Calculated properties

clean RuAl(110) surface, surface Ru atom (bonded to H, 6 Al and 4 Ru, and to C of the adsorbate; level with the adsorbate-free surface's top heavy atom) beside reacted SiMe3(NHSiMe3) (split into C5H16NSi2 (on Ru) and CH3 (on Ru)), adsorption density 1.00 nm⁻²
functional: r2SCAN ΔSCF on r2SCAN+rVV10 geometries
remark: its lab check passed, but had no case like this; its calibration, in a metal, may not carry over; other products may be lower
Ru 3d5/2 BE (vs. EF, one-point calibration to experiment): 278.81 eV

indium gallium zinc oxide [#10], Mn_Ga center, Ga and Zn ordered in rows, charge +1, spin 3/2, about Cs symmetry, nucleus: In with 6 O at 2.13 to 2.26 Å, 3.62 Å from the atom with the most spin, mean of 2 alike
functional: r2SCAN on HSE06 geometries
spin density integrated over the atom's Voronoi cell: 0.003 electrons

gas-phase reaction CH3CH(CH3)NC(CH3)NC(CH3)CH3 → CH3C(CH3)NC(CH3)NH + CH3CHCH2
functional: CCSD(T)//PBE0-D3(BJ)
remark: not checked against measurements
enthalpy of reaction at 298 K: 81.8 kJ/mol

amorphous In-Ga-Zn oxide (In:Ga:Zn = 2:1:3), O atom (bonded to 1 In, 1 Ga and 1 Zn; 2.79 Å from the defect) at an O vacancy holding one H (charge -1; as H on metal; the missing O was bonded to 2 In, 1 Ga and 1 Zn; nearest metals In at 2.1 Å, Zn at 2.1 Å, Ga at 2.1 Å, In at 2.2 Å and Zn at 3.3 Å)
functional: HSE06 on r2SCAN geometries
remark: such values missed their lab check; a learned potential made the glass; metals trap two of the electrons, and in HSE06 such forms are almost never as stable as charge +1; includes a lasting rearrangement of the glass
¹⁷O quadrupolar coupling constant C_Q: 4.72 MHz

beta-trisilicon tetranitride [#176], Ag_Si center, net magnetization 2 μB (q = -1), 1 μB (q = -2)
functional: HISS
remark: from an extrapolated curve; such barriers missed their lab check, and real ones can be far lower
height of the crossing point above the initial-state minimum in the configuration coordinate diagram, hole capture at q = -2: 1.21 eV

densified a-SiO2, one H2O molecule, at rest in the lowest-energy site of one cell, centered 2.65 Å from the nearest atom of the pristine glass, shortest contact H–O 1.98 Å
functional: r2SCAN+rVV10
remark: the glass is a bond-switching model
7th highest guest harmonic frequency in the frozen-host approximation: 220 cm⁻¹
8th highest guest harmonic frequency in the frozen-host approximation: 170 cm⁻¹
9th highest guest harmonic frequency in the frozen-host approximation: 150 cm⁻¹

gas-phase reaction Sn(OEt)4 + NH3 → Sn(NH2)(OEt)3 + EtOH
functional: transition-state theory on PBE0-D3(BJ)
remark: not checked against measurements; the saddle lies below the separated products; the barrier from the reactants' complex may be much higher
log10(k_obs/s⁻¹) under pseudo-first-order conditions, 100 Pa co-reactant, 200 °C: 1.7
log10(k_obs/s⁻¹) under pseudo-first-order conditions, 100 Pa co-reactant, 300 °C: 1.8
log10(k_obs/s⁻¹) under pseudo-first-order conditions, 100 Pa co-reactant, 400 °C: 1.9

reaction Ni(CH2CHCH2)Cp(g) + SiH4(g) → NiSi(s) + 8/5 CpH(g) + 11/5 H2(g)
functional: CCSD(T) with measured sublimation enthalpies and rev-vdW-DF2's formation energy of the solid
enthalpy change of the reaction at 298 K: -1.14 eV

the reaction SiI3CH3* → SiI2CH3* + I* on Si-terminated C49-TiSi2(021) (axes a < c < b)
functional: harmonic transition-state theory on rev-vdW-DF2
remark: this method missed its lab check on barriers
200 °C forward rate constant, log10(k/s⁻¹): 12.1
300 °C forward rate constant, log10(k/s⁻¹): 12.2
400 °C forward rate constant, log10(k/s⁻¹): 12.2
log10 of the reverse rate constant in s⁻¹ at 300 °C, per site at unit coverages: -0.4
log10 of the probability of reaction per surface impingement from the gas at 300 °C: -0.5

gaseous Pt(PF3)⁺, doublet, cation of: (trifluorophosphine)platinum
functional: ωB97X-D3(BJ)
ZPE: 0.308 eV
lowest harmonic vibrational wavenumber: 188 cm⁻¹
largest harmonic wavenumber: 1039 cm⁻¹

H-covered (11-20) face of 4H-SiC, reaction H(g) + H* → H2(g) (abstraction by a radical) at a surface Si atom, 1.07 nm² slab cell
functional: r2SCAN+rVV10
remark: this method missed its lab check on barriers; no saddle was found
E_act, measured from the start of the reaction coordinate: 0.00 eV
Ea,overall incl. desorption (largest energy increase from any state to a later one): 0.05 eV

the reaction Ti(CH3C(CH3)O)* → Ti* + CH3C(CH3)O* on Al-terminated γ-TiAl(110)
functional: rev-vdW-DF2
breaking Ti-O bond distance at the TS: 3.67 Å
ν_imag of the transition state (magnitude, slab frozen): 60 cm⁻¹
q_ads(TS), net Bader charge: -1.02 e
zero-point vibrational energy correction to the forward reaction barrier: -0.03 eV